## ZnY2Te (Cmcm)
the Boltzmann equation for a metal (on r2SCAN's electron-phonon coupling, with PBEsol's spin-orbit correction) results
mean free path of electrons at 300 K in r2SCAN, with any correction for spin-orbit coupling: 3.1 nm
phonon-limited resistivity at 300 K in r2SCAN, with any correction for spin-orbit coupling: 77.37 μΩ cm
resistivity at 300 K of a square wire 8 nm wide in r2SCAN, with any correction for spin-orbit coupling: 84.8 μΩ cm
Drude lifetime of the electrons at 300 K in r2SCAN, with any correction for spin-orbit coupling: 7.5 fs
ratio of the highest to the lowest resistivity by direction: 1.63
phonon-limited resistivity at 300 K along the best direction: 65.75 μΩ cm